Calculated properties

magnetite (iron(II,III) oxide); r2SCAN+rVV10; net spin moment: 2.00 μ_B/atom [expt.: saturation moment per atom = 0.57 μB (magnetite, approximate value)]
Cd3HgSe4 (space group Pm-3m); DFT (r2SCAN) (remark: doubtful: the cell and its end members may not have kept one structure); ΔH_mix relative to CdSe (Fm3̄m) and HgSe (Fm3̄m): 4.530 meV atom⁻¹
zinc blende aluminum phosphide (space group F4̄3m), under uniaxial strain of -1% in the [110] direction; PBEsol+D3; calculated bandgap energy: 1.33 eV [expt.: unstrained AlP (zincblende, F-43m): band gap = 2.43 eV (300 K, indirect)]
cubic Ti₄Ni₃PtGe₄ (space group P4̄3m); DFT-PBEsol; formation energy from the elements: -0.76 eV/atom
tetragonal LaFeCoP₂ (space group I4̄m2); MACE-MPA-0 (machine-learned potential); formation energy from the elements: -1.00 eV/atom
TiGaSi (space group Cmcm), +2.4% biaxial strain in the (001) plane; HISS; average volume per atom: 15.1 Å^3/atom
monoclinic CoSi₂N₂S₂ (space group C2/m), P = 2 GPa; r2SCAN+rVV10; maximum spin magnetic moment on a single atom: 1.034 μB
monoclinic Na₂HOBr (space group P2₁/m); DFT (r2SCAN); average distance d_avg from Br to the 2 nearest atoms: 2.772 Å